TiNb3Ru6Al2 (P-3m1, trigonal), (10-10) facet, t_film = 7.5 Å by PBEsol => density of states within about 0.2 eV of the Fermi level 0.692 states/eV per atom